compound; symmetry; functional; result
Pd₈ZnAl₂; #12; r2SCAN meta-GGA; "ωp 5.02 eV; rms Fermi velocity ⟨v_F²⟩^(1/2) 6.46 ×10⁵ m/s; interconnect figure of merit ρλ 13.5 ×10⁻¹⁶ Ω m²; lowest plasma frequency ωp 4.46 eV; Drude plasma energy (maximum over directions) 5.63 eV; product of resistivity and electron mean free path along the most favourable axis 11.4 ×10⁻¹⁶ Ω m²"
C₁₆H₁₃IN₂O; #2; r2SCAN+rVV10; "me* (19° from [100]) 12 mₑ; me* at 18° from b 30 mₑ; electron mass 15° off the ab-plane normal 35 mₑ"